Calculated properties

[transition-state theory on RPBE//r2SCAN+rVV10] Si(100)-(2×1), with one F on each dimer atom, etch step (*Si)2(*SiF)SiF + ClF(g) → (*Si)(*SiF)SiF2 + *SiCl (ClF breaking the Si-Si back bond), 1.18 nm² cell (remark: r2SCAN+rVV10 missed its lab check on barriers; a lower path may exist): log10 of the rate of crossing the barrier in s⁻¹ (from the gas at 1 Torr, per free site, 25 °C) = -8.6, log10 of the rate of crossing the barrier in s⁻¹ (from the gas at 1 Torr, per free site, 250 °C) = -3.7, log10 of the rate of crossing the barrier in s⁻¹ (from the gas at 1 Torr, per free site, 600 °C) = -0.9
[transition-state theory on RPBE//r2SCAN+rVV10] α-cristobalite SiO2(101) at a single-silanol coverage of 4.9 groups/nm², etch step (*O)SiF3 + CF2(g) → SiF3-CF2-*O (CF2 inserting into the Si-O back bond; once the site has reacted with 2 HF), lateral cell size: 1.63 nm² (remark: r2SCAN+rVV10 missed its lab check on barriers): log10 of the rate of crossing the barrier in s⁻¹ (from the gas at 1 Torr, per free site, 25 °C) = -18.3, log10 of the rate of crossing the barrier in s⁻¹ (from the gas at 1 Torr, per free site, 250 °C) = -10.5, log10 of the rate of crossing the barrier in s⁻¹ (from the gas at 1 Torr, per free site, 600 °C) = -6.1
[transition-state theory on RPBE//r2SCAN+rVV10] H-passivated Si(001)-(2×1) with one C atom immediately below the reaction site, reaction Ge2H6(g) + H* → GeH3* + GeH4(g) (exchange with a surface group; the molecule's Ge atom gives one of its own H atoms to the leaving group, and takes the surface's) at a surface Si atom, 2.36 nm² simulation cell (remark: not checked against measurements): log10 of the rate of crossing the barrier in s⁻¹ (from the gas at 1 Torr, per free site, 400 °C) = -9.3, log10 of the rate of crossing the barrier in s⁻¹ (from the gas at 1 Torr, per free site, 600 °C) = -6.4, log10 of the rate of crossing the barrier in s⁻¹ (from the gas at 1 Torr, per free site, 800 °C) = -4.5, log10 of the rate of crossing the barrier in s⁻¹ (from the gas at 1 Torr, per free site, 1000 °C) = -3.2
[transition-state theory on RPBE//r2SCAN+rVV10] clean Ge-terminated Si(001)-(2×1) (three Ge layers), reaction SiH3CH3(g) → SiH2CH3* + H* (dissociative adsorption) at the two atoms of one dimer (bare Ge and bare Ge), 2.36 nm² simulation cell (remark: r2SCAN+rVV10 missed its lab check on barriers): log10 of the rate of crossing the barrier in s⁻¹ (from the gas at 1 Torr, per free site, 400 °C) = -4.2, log10 of the rate of crossing the barrier in s⁻¹ (from the gas at 1 Torr, per free site, 600 °C) = -2.6, log10 of the rate of crossing the barrier in s⁻¹ (from the gas at 1 Torr, per free site, 800 °C) = -1.5, log10 of the rate of crossing the barrier in s⁻¹ (from the gas at 1 Torr, per free site, 1000 °C) = -0.8